Calculated properties

According to r2SCAN+rVV10, Bi2SbSe3 (P-3m1) has a mean phonon frequency of 102 cm⁻¹, a θD (from mean phonon frequency) of 196 K, a largest gap in the phonon spectrum of 0 cm⁻¹, an energy of zero-point lattice vibrations of 19.0 meV/atom and a specific heat at constant volume at 298 K of 0.188 J/(g K).

At the r²SCAN level, tetragonal SrMn2As2 (I4/mmm) (calculated at 300 K) shows a lattice thermal conductivity of 3.3 W/(m K), a lattice thermal conductivity without isotope scattering of 3.3 W/(m K), a phonon thermal conductivity for a grain size of 100 nm of 2.5 W/(m K), a phonon thermal diffusivity of 1.8 mm²/s, a CV/V of 1.81 MJ/(m³ K) and a Cv-weighted anharmonic phonon linewidth as % of frequency of 1.7.